Simulation summary

amorphous In-Zn oxide (In:Zn = 1:3), Zn atom (bonded to 3 O and 1 H; to 4 O without the defect; 1.73 Å from the defect) at an O vacancy holding one H (charge -1; as H on metal; the missing O was bonded to 3 In and 1 Zn; nearest metals In at 1.7 Å, Zn at 2.0 Å, Zn at 2.2 Å, Zn at 2.7 Å and Zn at 3.0 Å)
functional: r2SCAN
remark: not checked against measurements; a learned potential made the glass; it may ionize in a larger cell; metals trap two of the electrons, and in HSE06 such forms are almost never as stable as charge +1; without the cell's charged background, about 0.2 eV higher per unit of positive charge; with the core hole its sign may differ
Zn 1s binding energy shift in the initial-state approximation, relative to the Zn mean in the pristine film: 0.75 eV
Zn 1s binding energy shift in the initial-state approximation, relative to the same atom without the defect: 0.59 eV

(0001) surface of AlN with 3/4 of the first-layer aluminum atoms bonded to NH2 and 1/4 to NH3, etch step *Al + *NH2 + HF(g) → *Al-F + NH3(g) (HF turning NH2 into NH3), supercell cross-section 1.00 nm²
functional: HSE06-D3(BJ)//r2SCAN+rVV10
remark: not checked against measurements; a higher saddle may lie on the way; the polar slab has an unscreened field; the saddle covers only a later part of the step; the saddle covers only part of the step
reverse barrier from the adsorbed products: 1.10 eV

P21/c HfO2 with 12.5% of the cations replaced by Y, charge-balanced by O vacancies at 3.12% site concentration, lattice-matched to the polar phase's (001) plane under 0% biaxial strain, own minimum-energy orientation, cation disorder from a single Hf28Y4O62 SQS
functional: r2SCAN+rVV10
remark: not checked against measurements
mean static k value at fixed strain: 17.0
static ε^S_33 in the film frame, long axis along the normal and twofold axis in the plane: 14.9
mean optical dielectric constant: 4.47
smallest principal value of ε_r^S (static): 14.7
intermediate principal value of the clamped static dielectric tensor: 17.8
largest principal static dielectric constant at fixed strain: 18.4

amorphous InGaZnO4 of low density (5.24 g/cm³), H atom (of a hydroxyl; nearest O at 0.986 and 1.92 Å; its O has Zn at 2.12 Å (which has 4 O), In at 2.29 Å (5 O), In at 2.60 Å (6 O)) at interstitial H (charge +1; as a hydroxyl; nearest metals Zn at 2.6 Å, Zn at 2.6 Å, In at 2.8 Å, In at 2.9 Å and Ga at 3.2 Å)
functional: HSE06 on r2SCAN geometries
remark: such values missed their lab check, which had only other elements; a learned potential made the glass
electric quadrupole coupling constant C_Q of the ²H nucleus: 0.238 MHz
EFG asymmetry parameter η: 0.02

Ca5Pt2 (space group C2/c), r2SCAN structure, axes b < c < a
functional: HSE06 + Boltzmann transport with a constant relaxation time
remark: the same calculation in r2SCAN missed its lab check on Hall coefficients for a constant mean free path
direction-averaged ordinary low-field Hall coefficient R_H at 295 K (negative for electrons): -2.71 ×10⁻¹⁰ m³/C

shorted metal-ferroelectric-metal structure of Pca2_1 Hf0.5Zr0.5O2(001) with Mo(110) as top and bottom electrodes, film: 8 cation layers, ordered alloy, single domain, electrodes: BCC Mo strained to film, interfaces: abrupt, polarization reference: cubic fluorite
functional: TASK on r2SCAN+rVV10 geometries
remark: not checked against measurements
through-thickness electric field in the film (positive along P, negative against it): -1.3 MV/cm

Rh (space group Fm-3m), Rh vacancy pair
functional: r2SCAN
remark: this method missed its lab check on diffusion in compounds, but not in pure metals
migration barrier E_m: 0.94 eV
activation energy of diffusion, formation plus migration: 4.51 eV
E_m relative to the lowest metastable minimum on the path: 0.82 eV

amorphous In-Ga-Zn oxide (In:Ga:Zn = 4:2:3), O atom (neighbours In at 2.11 Å (which has 5 O), In at 2.14 Å (6 O), In at 2.18 Å (5 O); 2.56 Å from the defect) at an O vacancy (charge +2; the missing O was bonded to 1 In, 2 Ga and 1 Zn; nearest metals In at 2.2 Å, Ga at 2.2 Å, Ga at 2.4 Å, Zn at 3.1 Å and Ga at 3.2 Å)
functional: r2SCAN
remark: not checked against measurements; a learned potential made the glass; the structure isn't a minimum in HSE06; without the cell's charged background, about 0.2 eV higher per unit of positive charge; with the core hole its sign may differ
O 1s binding energy shift in the initial-state approximation, relative to the O mean in the pristine film: 0.31 eV
O 1s binding energy shift in the initial-state approximation, relative to the same atom without the defect: 0.68 eV

bare rutile SnO2(110), ordered monolayer of the thiol C18H38S (R-SH → RS* + H*, R = octadecyl, H* on a surface anion), coverage 4.66 molecules nm⁻², 2 per surface cell
functional: r2SCAN+rVV10 on rev-vdW-DF2 geometries
remark: this kind of calculation missed its lab check; sensitive to the slab's thickness; such changes were mostly too negative; the slab's gap closes, so charge may pass between its sides
Φ_coated − Φ_uncoated (step in E_vac at zero band bending): -2.40 eV

2H-MoSe2, hydrogen at an interstitial site (H_{i})
functional: HSE06
remark: not checked against measurements
free-to-bound emission linewidth at 300 K (hole capture in charge state 0): 0.36 eV

third transition state for Si–N bond breaking in aqueous silicon nitride etching by H2O with the aid of H3PO4 (cluster model Si(NHSiH3)2(NH2)-NH2), 3 further explicit waters, etchant at 1 mol/L, associative path; at this point: Si-O forms
functional: ωB97M-V/SMD//B3LYP-D4
Wiberg index of the scissile Si–N bond to the leaving group: 0.50
IAO partial charge of the central Si: 1.71 e
intrinsic atomic orbital (IAO) charge of the departing nitrogen: -0.75 e
WBI(Si–O, forming): 0.17

hydroxylated (-111) surface of monoclinic HfO2 with 2.3 terminal and 2.3 bridging OH groups per nm², O atom (bonded to Mo) of intact adsorbed MoOCl4, adsorption density 0.76 nm⁻²
functional: r2SCAN ΔSCF on r2SCAN+rVV10 geometries
remark: not checked against measurements; partly dissociated, with a bond stretched by over 18%; a bond of the surface opens; less sure, as electrons probably drifted into a level that the hole pulls down
O 1s binding energy shift relative to O bonded to Mo in gas-phase MoOCl4: -2.38 eV
O 1s final-state shift (screening part only) vs. Mo-bonded O in MoOCl4(g): -1.41 eV

F occupying the oxygen site in amorphous 1:2:1 In-Ga-Zn oxide, on a threefold-coordinated O site with Ga neighbors at 1.88, 1.93 and 1.98 Å in the pristine host
functional: DD-PBE0
remark: a learned potential made the glass; not checked against measurements; one site in one model
reaction energy for filling the oxygen vacancy with ½F2 (charge state 0 → +1, Fermi level at the CBM, negative if favorable): -4.42 eV
reaction energy for filling the oxygen vacancy with ½F2 (charge state +2 → +1, Fermi level at the CBM, negative if favorable): -4.78 eV

gaseous RuO2Cl2⁻, doublet, anion of: dichlorodioxoruthenium
functional: ωB97X-D3(BJ)
zero-point vibrational energy: 0.207 eV
smallest harmonic wavenumber: 66 cm-1
highest harmonic frequency: 989 cm-1

dissociation of adsorbed BC into adsorbed B and C on the Al-terminated (100) surface of RuAl
functional: RPBE//rev-vdW-DF2
remark: not checked against measurements
energy change of the surface reaction, each species adsorbed on its own: 1.20 eV

NbAl3 (space group I4/mmm), fluorine at an interstitial site (F_{i}), p(F2) = 1 bar, compound formation neglected
functional: RPBE on rescaled r2SCAN geometries
remark: not checked against measurements
log₁₀ solubility of F (F/host atomic ratio) at 400 °C: -2.7
log₁₀ solubility of F (F/host atomic ratio) at 800 °C: -3.1